Within MACE-MPA-0 (machine-learned potential), substitutional Zn on the Si site (Zn_Si) (next to 2 Mo, 4 Pt and 2 Si) in Mo1 Pt2 Si3 (No. 26) (site fraction 1/12) is found to have a ΔE_sub of 0.82 eV.